Calculated properties

1. 4H-silicon carbide, As–vacancy complex (As_Si–V_C), 4H polytype, charge 0, spin 1/2, on the hexagonal site of Si and the quasi-cubic site of C, about Cs symmetry, nucleus: C with 4 Si at 1.88 to 1.89 Å, 1.88 Å from the atom with the most spin: PBEsol on HSE06 geometries isotropic ¹³C hyperfine coupling a 30.3 MHz, axial ¹³C hyperfine coupling b (A∥ = a + 2b) 3.73 MHz, net spin on the atom (in its Voronoi cell) 0.044 electrons
2. silicon (100) surface, 2×1 dimer reconstruction, with one hydrogen atom on each dimer atom, reaction Si-H* + Hf(MeCp)2Me2 → Si-Me* + HfH(MeCp)2Me (Hf(MeCp)2Me2 = dimethylbis(methylcyclopentadienyl)hafnium), 1.18 nm² surface unit cell: optB88-vdW//r2SCAN+rVV10 (remark: r2SCAN+rVV10 missed its lab check on barriers; crowded by its periodic images) activation barrier (from the adsorbed state) 1.18 eV
3. single F-for-O substitution in amorphous-phase InGaZnO4, charge +1, as a fluoride ion, with F bonded to Ga at 1.88 Å, Zn at 2.20 Å, In at 2.28 Å: r2SCAN meta-GGA (remark: a learned potential made the glass) highest harmonic wavenumber of the defect's atoms, with the host held 471 cm-1, Bader charge of that F -0.80 e
4. isolated slab with 8 metal-atom layers built from bulk P42/nmc Hf0.5Zr0.5O2 in the (100) orientation, 3.6 x 3.6 x 5.2 Å reference cell for hkl, interleaved Hf and Zr planes, top and bottom surfaces each with 3 H2O adsorbed per 37 Å² cell: r2SCAN+rVV10 (remark: not checked against measurements; it may have no barrier to the lower form; some molecules are loosely bound and turn easily; sensitive to the arrangement of H; only metastable; the k-mesh can miss a band edge) ionisation energy (mean of both faces) 6.54 eV, electron affinity (mean of both faces) 1.89 eV, calculated band gap (counting any surface states) 4.66 eV
5. α-Al2O3 [R-3c], Cl on O's site next to interstitial H, charge +1, spin 1/2, about C1 symmetry, nucleus: H with 2 Al at 1.83 to 1.93 Å and 6 O at 2.00 to 2.09 Å, part of the defect and with the most spin: DD-PBE0 on HSE06 geometries (remark: this charge is never the stable one) isotropic ¹H hyperfine coupling a 1417 MHz, axial ¹H hyperfine coupling b (A∥ = a + 2b) 9.63 MHz, net spin on the atom (in its Voronoi cell) 0.653 electrons
6. Nb3Be2 [P4/mbm, No. 127], no grain boundaries, completely diffuse surface scattering, orientation average: r2SCAN + spin-orbit coupling + a Boltzmann size-effect model (remark: not checked against measurements; its bulk resistivity comes from a calculation that missed its lab check) square-wire resistivity at 295 K (5 nm wide) 61.8 μΩ cm, square-wire resistivity at 295 K (10 nm wide) 52.0 μΩ cm, square-wire resistivity at 295 K (20 nm wide) 47.3 μΩ cm, square-wire resistivity at 295 K (50 nm wide) 44.7 μΩ cm
7. bare Ru(0001), reaction RuCp2 → C10H9Ru* + H* (by C-H scission; RuCp2 = bis(cyclopentadienyl)ruthenium) at a full inhibitor layer of bis(dimethylamino)dimethylsilane (bound by SiMe2(NMe2)2 → SiC6H17N2* + ½ H2; 1.9 per nm²), less one molecule per cell,, 1.57 nm² cell, gas at 10 Pa: transition-state theory on rev-vdW-DF2//r2SCAN+rVV10 (remark: not checked against measurements; from a constrained structure, not a true saddle; the top may be a constrained point on the way into the layer; with estimated vibrations) Arrhenius activation energy of the reaction from the adsorbed state (250 °C) 0.33 eV, log10 of the rate constant of the reaction from the adsorbed state in s⁻¹ (250 °C) 9.1, log10 of the reverse rate constant in s⁻¹ (250 °C) 2.6, log10 of the reaction probability per collision (250 °C) -0.1
8. dissociation of adsorbed CN into C and N adatoms on Rh(111) with 4.0 preadsorbed C atoms per nm², 1.01 nm² surface supercell: rev-vdW-DF2 (remark: this method missed its lab check on clean surfaces' barriers; the layer rearranges into a higher form than its reference, and a lower one may exist) activation barrier from the adsorbed reactant 1.80 eV
9. monoclinic hafnium oxide, As substituting for Hf (As_Hf), charge 0, spin 1/2, about C1 symmetry, nucleus: O with 3 Hf at 2.09 to 2.20 Å and 1 As at 2.40 Å, 2.4 Å from the atom with the most spin: DD-PBE0 on HSE06 geometries (remark: this charge is never the stable one) isotropic ¹⁷O hyperfine coupling a -26.8 MHz, axial ¹⁷O hyperfine coupling b (A∥ = a + 2b) -9.79 MHz, quadrupole coupling eQVzz/h of ¹⁷O -1.90 MHz, net spin on the atom (in its Voronoi cell) 0.064 electrons
10. free-standing monolayer 2H-MoSe2: rev-vdW-DF2 (remark: such values missed their lab check) valence band maximum relative to the vacuum level -5.53 eV
11. addition MoO2Cl2(g) + NH3(g) → Mo(NH2O)(OH)Cl2(g): CCSD(T)//ωB97X-D3(BJ) (remark: not checked against measurements) reaction enthalpy at 298 K 225.2 kJ/mol
12. alpha-quartz silica [P3_221, No. 154], P–O complex (P_Si–O_i), charge state +1: r2SCAN meta-GGA Bader charge of O (one atom 4.1 Å from the defect's centre) -1.62 e